Simulation summary

According to r2SCAN meta-GGA, the N-S pair (interstitial N and S on Ru's site) in Ru (P63/mmc) (96-site supercell) (remark: not checked against measurements; the interaction reaches far, so further shells and periodic images may matter; only an order of magnitude, with no vibrational entropy) has a base-10 logarithm of the mass-action constant for pair formation at 100 °C (dilute solution, concentrations per host atom) of 13.6 and a base-10 logarithm of the mass-action constant for pair formation at 400 °C (dilute solution, concentrations per host atom) of 7.7.